First-principles data

Compound & Space group & Theory & Result \\
\hline
Ga4RuCo2 & No. 139 & r2SCAN & bulk resistivity times mean free path along the axis where the product is largest 22.5 ×10⁻¹⁶ Ω m²; transport spin polarization Pt -11 % \\
Y2PdAu8 & Immm & r2SCAN & bulk resistivity times mean free path along the axis where the product is largest 16.7 ×10⁻¹⁶ Ω m² \\
GaNi3La3 & No. 63 & r2SCAN & bulk resistivity times mean free path along the axis where the product is largest 24.1 ×10⁻¹⁶ Ω m² \\
GaTa4C2As & No. 187 & r2SCAN & bulk resistivity times mean free path along the axis where the product is largest 47.8 ×10⁻¹⁶ Ω m² \\